Calculations on a regular Ga-O bond near the interface of amorphous HfO2 on amorphous InGaZnO4 (1.4 Å into the amorphous InGaZnO4 from interface 2, total charge 0, reaction: among the atoms of Ga-O + H2, a step that breaks Ga-O and H-H and forms Ga-O, In-H, Zn-O and O-H) with r2SCAN + transition-state theory with a kT/h prefactor (remark: one path at one site in one model; a more direct path may be much lower; not checked against measurements) yield a log10 of the forward rate constant (s⁻¹) from the ZPE-corrected barrier at 125 °C of 2.4, a log10 of the forward rate constant (s⁻¹) from the ZPE-corrected barrier at 400 °C of 6.9, a log10 k$_r$ (s⁻¹, ZPE-corrected, T = 125 °C) of 1.7 and a log10 k$_r$ (s⁻¹, ZPE-corrected, T = 400 °C) of 6.5.